DFT results

PBEsol+DMFT predicts that orthorhombic Rh8FeCo in Cmmm, orthorhombic has a largest lasting moment of a d shell in the paramagnet of 2.382 μB and a largest instantaneous moment of a d shell of 2.714 μB. r²SCAN predicts that Mn3ZnSeTe3 in P3m1 (on the lattice of Cd3ZnSeTe3) has a magnetic moment of 1.88 μB/atom.